Calculated properties

According to r2SCAN+U, monoclinic CaFe(SO4)2 (C2/m) has a density of 3.14 g/cm³.
Experimentally, NH4MnPO4(H2O) (orthorhombic, Pmn21) has a density of 2.49 g/cm³. At the r2SCAN+U+rVV10 level, orthorhombic NH4MnPO4·H2O (Pnma) shows a density of 2.55 g/cm³.
According to r2SCAN, HfZrO4 (P4/nbm) has a density of 8.35 g/cm³.
According to r2SCAN+rVV10, orthorhombic Ag2BiGeSe4 (Pmn2_1) has a density of 6.64 g/cm³.
According to r2SCAN, Hf6Sb2As (P-62m) has a density of 12.3 g/cm³.
At the r2SCAN+U level, rhombohedral Sr2La3CuFe4O15 (R-3m) shows a density of 6.38 g/cm³.
At the r2SCAN level, orthorhombic AgTe2F11 (Ima2) shows a density of 3.98 g/cm³.
At the r2SCAN level, BaIn4 (I4/mmm) shows a density of 6.53 g/cm³.
According to r2SCAN, Ag2HPO4 (P3112) has a density of 5.21 g/cm³.
As measured, Ag3PO4 (P-43n) has a density of 6.37 g/cm³. According to r2SCAN, body-centered cubic Ag3PO4 has a density of 6.37 g/cm³.
At the r2SCAN level, tetragonal LaZrGe (I4/mmm) shows a density of 6.44 g/cm³.
According to r2SCAN, rhombohedral CuAu4Ga2 (R-3m) has a density of 14 g/cm³.
According to r2SCAN, monoclinic Sr2InTeO6 (P2_1/c) has a density of 6.12 g/cm³.
According to r2SCAN, tetragonal CeInOSe2 (P4/nmm) has a density of 6.47 g/cm³.
At the r2SCAN level, orthorhombic AgAuF7 (Pnma) shows a density of 5.21 g/cm³.
Measurements on CuO (C2/c) find a density of 6.49 g/cm³. At the r2SCAN level, monoclinic CuO (C2/m) shows a density of 6.72 g/cm³.
At the r2SCAN level, tetragonal CrMnAl (I4mm) (remark: elastically unstable) shows a density of 5.28 g/cm³.
At the r2SCAN level, tetragonal Hf2CoNi9 (P4/mmm) shows a density of 10.9 g/cm³.
According to r2SCAN, rhombohedral Y3MnFe8 (R3m) has a density of 6.74 g/cm³.
At the r2SCAN level, monoclinic AgAs2O6 (C2/c) (remark: elastically unstable) shows a density of 4.60 g/cm³.
At the r2SCAN+rVV10 level, monoclinic Sn2GeF8 (C2/m) shows a density of 4.47 g/cm³.
Experimentally, Ag2Se (P212121) has a density of 8.216 g/cm³ (288 K). At the r2SCAN level, orthorhombic Ag2Se (Cmcm) shows a density of 8.48 g/cm³.
According to r2SCAN+rVV10, monoclinic C4H12AgNSe5 (Cc) has a density of 3.08 g/cm³.
According to r2SCAN, tetragonal Ba2Mg4Zn3Al (P-4m2) has a density of 3.71 g/cm³.
According to r2SCAN, trigonal Ti2Rh3Sn (P-3m1) (remark: elastically unstable) has a density of 9.31 g/cm³.
According to r2SCAN, LiCa2TcN4 (Pmn21) has a density of 3.26 g/cm³.
According to r2SCAN, monoclinic Na2Yb(CO3)2F (C2/c) has a density of 4.06 g/cm³.
According to r2SCAN+rVV10, trigonal Ce2GeAt2 (P-3m1) has a density of 6.79 g/cm³ and a formation energy with spin-orbit coupling of -1.140 eV/atom.
At the r2SCAN level, tetragonal MgAu6Bi (P4/mmm) (remark: elastically unstable) shows a density of 15.4 g/cm³.
At the r2SCAN level, Dy3Se4 (I-43d) shows a density of 8.23 g/cm³.
At the r2SCAN level, TiAu2 (I4/mmm) (remark: elastically unstable) shows a density of 14.5 g/cm³.
At the r2SCAN+rVV10 level, tetragonal Ba2Pd4SnBi3 (P-4m2) shows a density of 9.41 g/cm³.